The initial uptake of tricarbonyl(trimethylenemethane)ruthenium after the inhibitor butanethiol (100 Pa; a full layer wherever it stays) on clean C54-TiSi2(001) relative to a-SiO2 with a surface coverage of 4.1 OH nm⁻² (precursor at 10 Pa) was studied in transition-state theory on r2SCAN+rVV10 (no better than guessing on published processes) (remark: this method missed its lab check on sticking probabilities; first steps on ideal surfaces, not a film's selectivity; one patch of a glass that a learned potential made; the limits are for a further step that takes 1 s or no time; the reference surface relaxed to a lower form; the slab has a lower form; this approach missed its lab check on selectivity; uptake on TiSi2(001) is rough), where its lower limit of log10(uptake rate on TiSi2(001) / uptake rate on SiO2) at 250 °C equals -31.6, its lower limit of log10(uptake rate on TiSi2(001) / uptake rate on SiO2) at 350 °C equals -26.6, its upper limit of log10 of the uptake rate on TiSi2(001) over that on SiO2 at 250 °C equals -30.1 and its upper limit of log10 of the uptake rate on TiSi2(001) over that on SiO2 at 350 °C equals -23.3.